Calculated properties

Within r2SCAN, Ag2HgGeO4 (Fmm2) is found to have a visible light transmittance of a film 10 nm thick of 81 %, a plasmonic FOM (−Re ε/Im ε) at 633 nm of 0.00, a reflectance at 633 nm of 15 %, a polarised reflectance contrast ΔR at 633 nm of 1 points and an a* − b* of 1.7. Y3GaC (Pm-3m) was studied in r2SCAN, where its visible light transmittance of a film 10 nm thick equals 27 %, its plasmonic FOM (−Re ε/Im ε) at 633 nm equals 0.00, its reflectance at 633 nm equals 45 %, its polarised reflectance contrast ΔR at 633 nm equals 0 points, its imaginary part of the interband dielectric function averaged over 800–2500 nm equals 16.7 and its volume-normalized absorption cross-section of a small spherical particle in water, averaged over λ = 700–1350 nm equals 4.08 μm² per μm³. Ta3WTe2S6 (Imm2) was studied in r2SCAN, where its visible light transmittance of a film 10 nm thick equals 50 %, its reflectance at 633 nm equals 30 % and its polarised reflectance contrast ΔR at 633 nm equals 8 points. stannite Cu2HgSnTe4 was studied in r2SCAN+rVV10, where its visible light transmittance of a film 10 nm thick equals 44 %, its plasmonic FOM (−Re ε/Im ε) at 1064 nm equals 0.00, its reflectance at 1064 nm equals 43 % and its polarised reflectance contrast ΔR at 1064 nm equals 4 points. MgSnBi2 (I-42d) was studied in r2SCAN+rVV10, where its visible light transmittance of a film 10 nm thick equals 37 %, its plasmonic FOM (−Re ε/Im ε) at 1064 nm equals 0.00, its reflectance at 1064 nm equals 48 % and its polarised reflectance contrast ΔR at 1064 nm equals 3 points. Within r2SCAN, Ga4As3N (P-43m) is found to have a visible light transmittance of a film 10 nm thick of 64 %, a plasmonic FOM (−Re ε/Im ε) at 633 nm of 0.00, a reflectance at 633 nm of 28 %, a polarised reflectance contrast ΔR at 633 nm of 0 points and an a* − b* of 7.8. Y3AlC (Pm-3m) was studied in r2SCAN, where its visible light transmittance of a film 10 nm thick equals 24 %, its plasmonic FOM (−Re ε/Im ε) at 633 nm equals 0.00, its reflectance at 633 nm equals 43 %, its polarised reflectance contrast ΔR at 633 nm equals 0 points, its imaginary part of the interband dielectric function averaged over 800–2500 nm equals 17.4 and its volume-normalized absorption cross-section of a small spherical particle in water, averaged over λ = 700–1350 nm equals 4.9 μm² per μm³. Sc4CP2 (R-3m) was studied in r2SCAN, where its visible light transmittance of a film 10 nm thick equals 37 %, its plasmonic FOM (−Re ε/Im ε) at 633 nm equals 0.00, its reflectance at 633 nm equals 42 %, its polarised reflectance contrast ΔR at 633 nm equals 5 points, its imaginary part of the interband dielectric function averaged over 800–2500 nm equals 21.2 and its volume-normalized absorption cross-section of a small spherical particle in water, averaged over λ = 700–1350 nm equals 5.3 μm² per μm³.